Simulation summary

## KNaMg2As2 (P4mm)
DFT-LDA results
remark: doubtful
direction-averaged optical dielectric constant: 7.736
n_avg (long-wavelength limit, mean over directions): 2.781

## PbCd3S4 (I-42m, #121)
r²SCAN results
direction-averaged optical dielectric constant: 5.741
n_avg (long-wavelength limit, mean over directions): 2.396

## Ba2Ga2TaNbO10 (P-1)
r²SCAN results
direction-averaged optical dielectric constant: 4.188
n_avg (long-wavelength limit, mean over directions): 2.046

## K3Lu3Se2S4 (C2/m, #12)
GGA-PBEsol results
direction-averaged optical dielectric constant: 5.290
n_avg (long-wavelength limit, mean over directions): 2.300

## K2PdSe2 (Immm, #71)
GGA-PBEsol results
remark: doubtful
direction-averaged optical dielectric constant: 6.680
n_avg (long-wavelength limit, mean over directions): 2.584

## SrAl2Ge2O8 (P-3)
GGA-PBEsol results
direction-averaged optical dielectric constant: 2.817
n_avg (long-wavelength limit, mean over directions): 1.678
linear birefringence (e-ray index minus o-ray index): 0.001

## Ba4Po3Te (Pm-3m)
r²SCAN results
direction-averaged optical dielectric constant: 5.828
n_avg (long-wavelength limit, mean over directions): 2.414
linear birefringence (e-ray index minus o-ray index): 0.000

## ordered Cd0.2Mg0.6Zn0.2S0.4Te0.6 (Cm, #8)
r²SCAN results
direction-averaged optical dielectric constant: 5.418
n_avg (long-wavelength limit, mean over directions): 2.328

## cubic CaIn2S4
GGA-PBEsol results
direction-averaged optical dielectric constant: 6.111
n_avg (long-wavelength limit, mean over directions): 2.472
linear birefringence (e-ray index minus o-ray index): 0.000

## LaAuOSe (P4/nmm, #129)
r2SCAN+D3(BJ) results
remark: doubtful
direction-averaged optical dielectric constant: 8.411
n_avg (long-wavelength limit, mean over directions): 2.900

## Sr3Ca3GeS8 (R-3m)
GGA-PBEsol results
remark: doubtful
direction-averaged optical dielectric constant: 5.375
n_avg (long-wavelength limit, mean over directions): 2.318

## YTl2BiSe3S (Pm, #6)
r²SCAN results
direction-averaged optical dielectric constant: 10.27
n_avg (long-wavelength limit, mean over directions): 3.204

## ordered Al0.75In0.25As (P-43m, #215), pressurized to 3 GPa
BLYP results
remark: doubtful
direction-averaged optical dielectric constant: 10.47
n_avg (long-wavelength limit, mean over directions): 3.236

## MgZnGeO4 (Imma, #74)
GGA-PBEsol results
direction-averaged optical dielectric constant: 4.048
n_avg (long-wavelength limit, mean over directions): 2.012

## CuAl2Se3I (Cm, #8), pressurized to 8 GPa
r2SCAN+D3(BJ) results
direction-averaged optical dielectric constant: 6.257
n_avg (long-wavelength limit, mean over directions): 2.501

## CdBeSSe (P3m1, #156)
r2SCAN+D3(BJ)-ATM results
direction-averaged optical dielectric constant: 5.703
n_avg (long-wavelength limit, mean over directions): 2.388

## Sr2BiTaO6 (R-3, #148)
r²SCAN results
direction-averaged optical dielectric constant: 4.989
n_avg (long-wavelength limit, mean over directions): 2.234
linear birefringence (e-ray index minus o-ray index): -0.036

## MgCd2SeTe2 (Imm2, #44)
GGA-PBEsol results
remark: doubtful
direction-averaged optical dielectric constant: 7.368
n_avg (long-wavelength limit, mean over directions): 2.714

## ordered Al0.5Ga0.5VO4 (Cm, #8)
r2SCAN+D3(BJ) results
direction-averaged optical dielectric constant: 4.898
n_avg (long-wavelength limit, mean over directions): 2.213

## ordered Mg0.25Cd0.5Zn0.25Te (R3m, #160)
r2SCAN+D4 results
direction-averaged optical dielectric constant: 6.867
n_avg (long-wavelength limit, mean over directions): 2.620

## Pb2HfTiO6 (Cm)
GGA-PBEsol results
direction-averaged optical dielectric constant: 6.723
n_avg (long-wavelength limit, mean over directions): 2.593

## ordered Cd0.4Zn0.6S0.4Se0.6 (Imm2, #44), +1% equibiaxial strain in (001)
GGA-PBEsol results
remark: doubtful
direction-averaged optical dielectric constant: 7.176
n_avg (long-wavelength limit, mean over directions): 2.679

## GaB5P6 (P31m, #157)
r²SCAN results
direction-averaged optical dielectric constant: 9.207

## MgZnCuInS4 (I-4, #82), +4.5% [001]/[110] shear strain
GGA-PBEsol results
remark: doubtful
direction-averaged optical dielectric constant: 7.049
n_avg (long-wavelength limit, mean over directions): 2.655

## ordered Ga0.75Al0.25P0.5As0.5 (R3m, #160), +3% equibiaxial strain in (11-20)
r²SCAN results
remark: doubtful
direction-averaged optical dielectric constant: 10.07
n_avg (long-wavelength limit, mean over directions): 3.174

## ordered Mg0.5Cd0.5Se0.5S0.5 (Pmm2, #25)
r2SCAN+D4 results
direction-averaged optical dielectric constant: 6.780
n_avg (long-wavelength limit, mean over directions): 2.604

## Na2CdGeSe3S (Cm)
GGA-PBEsol results
direction-averaged optical dielectric constant: 6.697
n_avg (long-wavelength limit, mean over directions): 2.588

## ZnAl2Se2S2 (P2, #3)
r²SCAN results
direction-averaged optical dielectric constant: 5.234
n_avg (long-wavelength limit, mean over directions): 2.288

## Bi2OTe2 (Cmc21, #36)
GGA-PBEsol results
remark: doubtful
direction-averaged optical dielectric constant: 21.27
κl,avg (300 K): 0.650 W/mK
mean phonon thermal conductivity κph at 300 K, excluding phonon-isotope scattering: 0.651 W/mK
n_avg (long-wavelength limit, mean over directions): 4.611

## ordered Mg1.5Zn0.5GeO4 (Cm, #8)
r²SCAN results
direction-averaged optical dielectric constant: 3.615
n_avg (long-wavelength limit, mean over directions): 1.901

## CsKCdO2 (C2/m, #12)
r2SCAN+D3(BJ)-ATM results
remark: doubtful
direction-averaged optical dielectric constant: 3.589
n_avg (long-wavelength limit, mean over directions): 1.895

## Cs2PbCl2I2 (I4/mmm)
GGA-PBEsol results
remark: doubtful: two programs disagree under PBEsol
direction-averaged optical dielectric constant: 3.863
n_avg (long-wavelength limit, mean over directions): 1.966